Calculated properties

Formula  System  Method  Remark  Thermodynamic transition level ε(+2/0) relative to the β-Ga2O3 VBM [eV]
N on O's site with added H near the interface of amorphous Al2O3 on β-Ga2O3(-201)  3.3 Å into the β-Ga2O3 from interface 1  DFT-r2SCAN  one site in one model; the same calculation in HSE06 missed its lab check  0.29
near-interface O vacancy in a-SiO2/β-Ga2O3(010)  1.5 Å into the amorphous SiO2 from interface 1, at a site bonded to 2 Si  HISS  one site in one model; includes a wider rearrangement of the stack; the same calculation in HSE06 missed its lab check  2.67